Task: estimate the DD-RSH-CAM result for CdZrO3 (Pnma) (at 10 GPa).
Answer: calculated band gap 5.3 eV

Q: What does PBEsol give for Fe4Ti3Si (Im-3m) (at 10 GPa)?
A: The density of states within about 0.2 eV of the Fermi energy is 0.183 states/eV per atom.

Q: What does r²SCAN give for BaRhF6 (R-3m)?
A: The density of states within about 0.2 eV of the Fermi energy is 0.677 states/eV per atom, the electron spin polarization in an energy window around E_F is -99.97 % and the largest atomic spin magnetic moment is 0.681 μB.

Q: What does r²SCAN give for KLaNb2O6 (I-42m)?
A: The V/N is 13 A^3/atom.